reduced-density amorphous InGaZnO4 (ρ = 4.75 g cm⁻³), Zn atom (with a share of the trapped electrons; neighbours O at 1.96, 2.05 and 2.05 Å; nearest metal In at 2.70 Å; 3.64 Å from the defect) at interstitial H (charge -1; as a hydroxyl; nearest metals Zn at 2.5 Å, In at 2.9 Å, Ga at 3.3 Å, Ga at 3.4 Å and Zn at 3.6 Å) by r²SCAN ΔSCF (remark: not checked against measurements; a learned potential made the glass; it may ionize in a larger cell; metals trap two of the electrons, and in HSE06 such forms are almost never as stable as charge +1; without the cell's charged background, about 0.2 eV higher per unit of positive charge) → Zn 2p XPS binding energy shift vs. the mean over Zn atoms in the defect-free film -0.26 eV